| formula | symmetry | theory | result |
|---|---|---|---|
| K3CaMn2Cl9 | P-3m1 | r2SCAN+U+rVV10 | mean Bader charge (K) 0.90 e; mean Bader charge (Ca) 1.57 e; mean Bader charge (Mn) 1.47 e; mean Bader charge (Cl) -0.80 e |
| Sr3CaPt | C2/c, #15 | r2SCAN+rVV10 | mean Bader charge (Sr) 0.72 e; mean Bader charge (Ca) 0.50 e; mean Bader charge (Pt) -2.66 e |
| Ba3Sr2Ca8 | C2/m | DFT (r2SCAN) | mean Bader charge (Ba) 0.61 e; mean Bader charge (Sr) 0.63 e; mean Bader charge (Ca) -0.38 e |
| NaCaAlH6 | F-43m | DFT (r2SCAN) | mean Bader charge (Na) 0.87 e; mean Bader charge (Ca) 1.52 e; mean Bader charge (Al) 2.36 e; mean Bader charge (H) -0.79 e |
| CrTiNbO6 | P4_2nm, #102 | r2SCAN+U | mean Bader charge (Cr) 1.93 e; mean Bader charge (Ti) 2.42 e; mean Bader charge (Nb) 2.91 e; mean Bader charge (O) -1.21 e |
| C14H16MnN2O6 | P2_1/c, #14 | r2SCAN+rVV10 | mean Bader charge (N) -1.36 e; mean Bader charge (H) 0.21 e; mean Bader charge (Mn) 1.60 e; mean Bader charge (C) 0.40 e; mean Bader charge (O) -1.29 e |
| Cs2BaCaBr6 | Pmmn | r2SCAN+rVV10 | mean Bader charge (Cs) 0.88 e; mean Bader charge (Ba) 1.54 e; mean Bader charge (Ca) 1.55 e; mean Bader charge (Br) -0.81 e |
| Sr4Fe2WMoO12 | P-1 | r2SCAN+U | mean Bader charge (Sr) 1.63 e; mean Bader charge (Fe) 1.90 e; mean Bader charge (W) 3.16 e; mean Bader charge (Mo) 2.39 e; mean Bader charge (O) -1.32 e |
| K2TiSi3O9 | R3, #146 | DFT (r2SCAN) | mean Bader charge (K) 0.89 e; mean Bader charge (Ti) 2.46 e; mean Bader charge (Si) 3.32 e; mean Bader charge (O) -1.58 e |
| U3Cu4Ge4 | Immm | DFT (r2SCAN) | mean Bader charge (U) 1.40 e; mean Bader charge (Cu) -0.19 e; mean Bader charge (Ge) -0.86 e |
| MnPd5Au6 | Immm, #71 | DFT (r2SCAN) | mean Bader charge (Mn) 1.09 e; mean Bader charge (Pd) 0.00 e; mean Bader charge (Au) -0.19 e |
| ZnGe2Cl6 | C2/c | r2SCAN+rVV10 | mean Bader charge (Zn) 1.19 e; mean Bader charge (Ge) 1.17 e; mean Bader charge (Cl) -0.59 e |
| ZrTi2Pd3 | P4/mmm, #123 | DFT (r2SCAN) | mean Bader charge (Zr) 1.15 e; mean Bader charge (Ti) 1.30 e; mean Bader charge (Pd) -1.25 e |
| La6As3PS2 | C2/m, #12 | r2SCAN+rVV10 | mean Bader charge (La) 1.66 e; mean Bader charge (As) -1.73 e; mean Bader charge (P) -1.80 e; mean Bader charge (S) -1.47 e |
| K3Ag2PbCl9 | P-3m1, #164 | r2SCAN+rVV10 | mean Bader charge (K) 0.91 e; mean Bader charge (Ag) 0.78 e; mean Bader charge (Pb) 1.45 e; mean Bader charge (Cl) -0.64 e |
| TlAg2AlF6 | R-3 | DFT (r2SCAN) | mean Bader charge (Tl) 0.90 e; mean Bader charge (Ag) 0.78 e; mean Bader charge (Al) 2.63 e; mean Bader charge (F) -0.85 e |
| Na4PoSe | P4/mmm, #123 | r2SCAN+rVV10 | mean Bader charge (Na) 0.82 e; mean Bader charge (Po) -1.61 e; mean Bader charge (Se) -1.67 e |
| Ca2(PO4)Cl | Pbcm | DFT (r2SCAN) | mean Bader charge (Ca) 1.65 e; mean Bader charge (P) 3.87 e; mean Bader charge (O) -1.59 e; mean Bader charge (Cl) -0.81 e |
| ScAg3Zn2 | P63/mmc | DFT (r2SCAN) | mean Bader charge (Sc) 1.59 e; mean Bader charge (Ag) -0.47 e; mean Bader charge (Zn) -0.09 e |
| Sr3TlBi2 | Immm, #71 | r2SCAN+rVV10 | mean Bader charge (Sr) 1.36 e; mean Bader charge (Tl) -0.60 e; mean Bader charge (Bi) -1.75 e |
| La3Ag2Ga9 | Immm, #71 | DFT (r2SCAN) | mean Bader charge (La) 1.41 e; mean Bader charge (Ag) -0.47 e; mean Bader charge (Ga) -0.37 e |
| Pt2HfGa | P6_3/mmc, #194 | DFT (r2SCAN) | mean Bader charge (Pt) -1.30 e; mean Bader charge (Hf) 1.97 e; mean Bader charge (Ga) 0.63 e |
| AcVO3 | Imma, #74 | r2SCAN+U | mean Bader charge (Ac) 2.26 e; mean Bader charge (V) 1.92 e; mean Bader charge (O) -1.40 e |
| Ca2Cu4Zn3Ga | P-4m2, #115 | DFT (r2SCAN) | mean Bader charge (Ca) 1.42 e; mean Bader charge (Cu) -0.52 e; mean Bader charge (Zn) -0.20 e; mean Bader charge (Ga) -0.17 e |
| YGaCl4 | C2/c, #15 | r2SCAN+rVV10 | mean Bader charge (Y) 2.19 e; mean Bader charge (Ga) 0.77 e; mean Bader charge (Cl) -0.74 e |
| arsenic(III) selenide | Pnma, #62 | r2SCAN+rVV10 | mean Bader charge (As) 0.60 e; mean Bader charge (Se) -0.40 e |
| Sc6GaP2S3 | C2/m, #12 | DFT (r2SCAN) | mean Bader charge (Sc) 1.65 e; mean Bader charge (Ga) -1.67 e; mean Bader charge (P) -1.85 e; mean Bader charge (S) -1.51 e |
| KZrS2 | R-3m | DFT (r2SCAN) | mean Bader charge (K) 0.79 e; mean Bader charge (Zr) 1.97 e; mean Bader charge (S) -1.38 e |
| NaCuZnF6 | P-31c, #163 | DFT (r2SCAN) | mean Bader charge (Na) 0.92 e; mean Bader charge (Cu) 1.75 e; mean Bader charge (Zn) 1.52 e; mean Bader charge (F) -0.70 e |
| Sn3AsTe2 | I4/mmm, #139 | r2SCAN+rVV10 | mean Bader charge (Sn) 0.68 e; mean Bader charge (As) -0.80 e; mean Bader charge (Te) -0.62 e |
| Ti4Sb | Imma, #74 | DFT (r2SCAN) | mean Bader charge (Ti) 0.44 e; mean Bader charge (Sb) -1.77 e |
| TaV4Mo5 | P4/mmm, #123 | DFT (r2SCAN) | mean Bader charge (Ta) 0.51 e; mean Bader charge (V) 0.65 e; mean Bader charge (Mo) -0.62 e |